Calculated properties

ωB97M-V//ωB97X-D3(BJ) gives gas-phase ligand exchange between NbI5 and Al(C2H5)3 to form Nb(C2H5)I4 and Al(C2H5)2I an Eckart transmission coefficient for the highest-energy transition state at 100 °C of 1, an Eckart transmission coefficient for the highest-energy transition state at 200 °C of 1, an Eckart transmission coefficient for the highest-energy transition state at 300 °C of 1 and an Eckart transmission coefficient for the highest-energy transition state at 400 °C of 1.
ωB97M-V//ωB97X-D3(BJ) gives the gas-phase abstraction Ir(EtCp)(CO)2 + NH2 → Ir(cyclo[C(CH2CH2)CHCHCHCH])(CO)2 + NH3 an Eckart transmission coefficient for the highest-energy transition state at 100 °C of 10, an Eckart transmission coefficient for the highest-energy transition state at 200 °C of 4.1, an Eckart transmission coefficient for the highest-energy transition state at 300 °C of 2.6 and an Eckart transmission coefficient for the highest-energy transition state at 400 °C of 2.
ωB97M-V//ωB97X-D3(BJ) predicts that the protolytic elimination of HF from Ti(NH2)3F + NH3 to form Ti(NH2)4 in the gas phase has an Eckart transmission coefficient for the highest-energy transition state at 100 °C of 1, an Eckart transmission coefficient for the highest-energy transition state at 200 °C of 1, an Eckart transmission coefficient for the highest-energy transition state at 300 °C of 1 and an Eckart transmission coefficient for the highest-energy transition state at 400 °C of 1.
ωB97M-V//ωB97X-D3(BJ) predicts that CuCl + GeH3 → Cu + GeH3Cl (abstraction, gas phase) has an Eckart transmission coefficient for the highest-energy transition state at 100 °C of 1, an Eckart transmission coefficient for the highest-energy transition state at 200 °C of 1, an Eckart transmission coefficient for the highest-energy transition state at 300 °C of 1 and an Eckart transmission coefficient for the highest-energy transition state at 400 °C of 1.
ωB97M-V//ωB97X-D3(BJ) gives the gas-phase protolysis SiH2(OCH3)2 + H2 → SiH3OCH3 + CH3OH an Eckart transmission coefficient for the highest-energy transition state at 100 °C of 2.4, an Eckart transmission coefficient for the highest-energy transition state at 200 °C of 1.7, an Eckart transmission coefficient for the highest-energy transition state at 300 °C of 1.4 and an Eckart transmission coefficient for the highest-energy transition state at 400 °C of 1.3.
ωB97M-V//ωB97X-D3(BJ) gives the gas-phase oxidative insertion of Rh(Me-amd)(CO) into HF to form RhH(Me-amd)F(CO) (Me-amd: N,N'-dimethylacetamidinate) an Eckart transmission coefficient for the highest-energy transition state at 100 °C of 1.9, an Eckart transmission coefficient for the highest-energy transition state at 200 °C of 1.5, an Eckart transmission coefficient for the highest-energy transition state at 300 °C of 1.3 and an Eckart transmission coefficient for the highest-energy transition state at 400 °C of 1.2.
ωB97M-V//ωB97X-D3(BJ) gives gas-phase ligand exchange between MoO2F2 and BCl3 to form MoO2ClF and BCl2F an Eckart transmission coefficient for the highest-energy transition state at 100 °C of 1, an Eckart transmission coefficient for the highest-energy transition state at 200 °C of 1, an Eckart transmission coefficient for the highest-energy transition state at 300 °C of 1 and an Eckart transmission coefficient for the highest-energy transition state at 400 °C of 1.
ωB97M-V//ωB97X-D3(BJ) predicts that the gas-phase ligand exchange Pt(CH2CHCH2)2 + GeH4 → PtH(CH2CHCH2) + GeH3CH2CHCH2 has an Eckart transmission coefficient for the highest-energy transition state at 100 °C of 1, an Eckart transmission coefficient for the highest-energy transition state at 200 °C of 1, an Eckart transmission coefficient for the highest-energy transition state at 300 °C of 1 and an Eckart transmission coefficient for the highest-energy transition state at 400 °C of 1.
ωB97M-V//ωB97X-D3(BJ) gives the gas-phase reaction of MoOF4 with CH3CH(CH3)OH giving MoO(CH3CH(CH3)O)F3 and HF an Eckart transmission coefficient for the highest-energy transition state at 100 °C of 0.90, an Eckart transmission coefficient for the highest-energy transition state at 200 °C of 0.91, an Eckart transmission coefficient for the highest-energy transition state at 300 °C of 0.92 and an Eckart transmission coefficient for the highest-energy transition state at 400 °C of 0.92.
ωB97M-V//ωB97X-D3(BJ) predicts that the protolytic elimination of HF from WOF4 + PH3 to form WO(PH2)F3 in the gas phase has an Eckart transmission coefficient for the highest-energy transition state at 100 °C of 2, an Eckart transmission coefficient for the highest-energy transition state at 200 °C of 1.6, an Eckart transmission coefficient for the highest-energy transition state at 300 °C of 1.4 and an Eckart transmission coefficient for the highest-energy transition state at 400 °C of 1.2.
ωB97M-V//ωB97X-D3(BJ) gives the gas-phase protolysis MoF6 + CH3C(O)OH → Mo(CH3C(O)O)F5 + HF an Eckart transmission coefficient for the highest-energy transition state at 100 °C of 1, an Eckart transmission coefficient for the highest-energy transition state at 200 °C of 1, an Eckart transmission coefficient for the highest-energy transition state at 300 °C of 1 and an Eckart transmission coefficient for the highest-energy transition state at 400 °C of 1.
ωB97M-V//ωB97X-D3(BJ) gives the protolytic elimination of HCl from MoCl3I2 + HI to form MoCl2I3 in the gas phase an Eckart transmission coefficient for the highest-energy transition state at 100 °C of 1.2, an Eckart transmission coefficient for the highest-energy transition state at 200 °C of 1.1, an Eckart transmission coefficient for the highest-energy transition state at 300 °C of 1.1 and an Eckart transmission coefficient for the highest-energy transition state at 400 °C of 1.1.
ωB97M-V//ωB97X-D3(BJ) gives the gas-phase protolysis Al(CH3)2Cl + CH3CH2OH → Al(CH3CH2O)(CH3)Cl + CH4 an Eckart transmission coefficient for the highest-energy transition state at 100 °C of 1, an Eckart transmission coefficient for the highest-energy transition state at 200 °C of 1, an Eckart transmission coefficient for the highest-energy transition state at 300 °C of 1 and an Eckart transmission coefficient for the highest-energy transition state at 400 °C of 1.
ωB97M-V//ωB97X-D3(BJ) gives the gas-phase abstraction Rh(EtCp)(cod) + H → Rh(cyclo[CH2CH2CHCHCH2CHCHCH])(EtCp) + H2 (cod: 1,5-cyclooctadiene) an Eckart transmission coefficient for the highest-energy transition state at 100 °C of 2.9, an Eckart transmission coefficient for the highest-energy transition state at 200 °C of 1.9, an Eckart transmission coefficient for the highest-energy transition state at 300 °C of 1.6 and an Eckart transmission coefficient for the highest-energy transition state at 400 °C of 1.4.
ωB97M-V//ωB97X-D3(BJ) predicts that the gas-phase abstraction W((CH3)3CN)2(N(CH3)2)2 + H → W(CH3C(CH2)(CH3)N)((CH3)3CN)(N(CH3)2)2 + H2 has an Eckart transmission coefficient for the highest-energy transition state at 100 °C of 3.5, an Eckart transmission coefficient for the highest-energy transition state at 200 °C of 2.1, an Eckart transmission coefficient for the highest-energy transition state at 300 °C of 1.7 and an Eckart transmission coefficient for the highest-energy transition state at 400 °C of 1.5.
ωB97M-V//ωB97X-D3(BJ) gives the protolytic elimination of CH3OH from TaH3(CH3O)2 + H2 to form TaH4(CH3O) in the gas phase an Eckart transmission coefficient for the highest-energy transition state at 100 °C of 1, an Eckart transmission coefficient for the highest-energy transition state at 200 °C of 1, an Eckart transmission coefficient for the highest-energy transition state at 300 °C of 1 and an Eckart transmission coefficient for the highest-energy transition state at 400 °C of 1.
ωB97M-V//ωB97X-D3(BJ) predicts that the protolytic elimination of HCl from NbCl3I2 + HI to form NbCl2I3 in the gas phase has an Eckart transmission coefficient for the highest-energy transition state at 100 °C of 1.3, an Eckart transmission coefficient for the highest-energy transition state at 200 °C of 1.2, an Eckart transmission coefficient for the highest-energy transition state at 300 °C of 1.1 and an Eckart transmission coefficient for the highest-energy transition state at 400 °C of 1.1.
ωB97M-V//ωB97X-D3(BJ) gives the gas-phase protolysis MnCp2 + HCOOH → Mn(HCOO)Cp + CpH an Eckart transmission coefficient for the highest-energy transition state at 100 °C of 1, an Eckart transmission coefficient for the highest-energy transition state at 200 °C of 1, an Eckart transmission coefficient for the highest-energy transition state at 300 °C of 1 and an Eckart transmission coefficient for the highest-energy transition state at 400 °C of 1.
ωB97M-V//ωB97X-D3(BJ) predicts that the gas-phase ligand exchange Rh(Me-amd)(CO)2 + Al(CH3)3 → Rh(CH3)(CO)2 + Al(Me-amd)(CH3)2 (Me-amd: N,N'-dimethylacetamidinate) has an Eckart transmission coefficient for the highest-energy transition state at 100 °C of 1, an Eckart transmission coefficient for the highest-energy transition state at 200 °C of 1, an Eckart transmission coefficient for the highest-energy transition state at 300 °C of 1 and an Eckart transmission coefficient for the highest-energy transition state at 400 °C of 1.
ωB97M-V//ωB97X-D3(BJ) gives the gas-phase abstraction Zr(N(CH3)2)4 + CH3 → Zr(CH3NCH2)(N(CH3)2)3 + CH4 an Eckart transmission coefficient for the highest-energy transition state at 100 °C of 4.5, an Eckart transmission coefficient for the highest-energy transition state at 200 °C of 2.4, an Eckart transmission coefficient for the highest-energy transition state at 300 °C of 1.8 and an Eckart transmission coefficient for the highest-energy transition state at 400 °C of 1.5.
ωB97M-V//ωB97X-D3(BJ) predicts that the gas-phase protolysis Ta(CH3O)5 + HCl → Ta(CH3O)4Cl + CH3OH has an Eckart transmission coefficient for the highest-energy transition state at 100 °C of 1, an Eckart transmission coefficient for the highest-energy transition state at 200 °C of 1, an Eckart transmission coefficient for the highest-energy transition state at 300 °C of 1 and an Eckart transmission coefficient for the highest-energy transition state at 400 °C of 1.
ωB97M-V//ωB97X-D3(BJ) predicts that the gas-phase oxidative addition Ir(acac)(cod) + N2H4 → Ir(acac)(NH2)2(cod) (acac: acetylacetonate, cod: 1,5-cyclooctadiene) (remark: spin-contaminated) has an Eckart transmission coefficient for the highest-energy transition state at 100 °C of 1.5, an Eckart transmission coefficient for the highest-energy transition state at 200 °C of 1.3, an Eckart transmission coefficient for the highest-energy transition state at 300 °C of 1.2 and an Eckart transmission coefficient for the highest-energy transition state at 400 °C of 1.1.
ωB97M-V//ωB97X-D3(BJ) gives the gas-phase silylation WH2Cp2 + Si2Cl6 → WH(SiCl3)Cp2 + SiHCl3 an Eckart transmission coefficient for the highest-energy transition state at 100 °C of 1, an Eckart transmission coefficient for the highest-energy transition state at 200 °C of 1, an Eckart transmission coefficient for the highest-energy transition state at 300 °C of 1 and an Eckart transmission coefficient for the highest-energy transition state at 400 °C of 1.
ωB97M-V//ωB97X-D3(BJ) gives the formation of Mo(N(CH3)2)3(SiHCl2) and HN(CH3)2 from Mo(N(CH3)2)4 and SiH2Cl2 in the gas phase an Eckart transmission coefficient for the highest-energy transition state at 100 °C of 1.4, an Eckart transmission coefficient for the highest-energy transition state at 200 °C of 1.2, an Eckart transmission coefficient for the highest-energy transition state at 300 °C of 1.1 and an Eckart transmission coefficient for the highest-energy transition state at 400 °C of 1.1.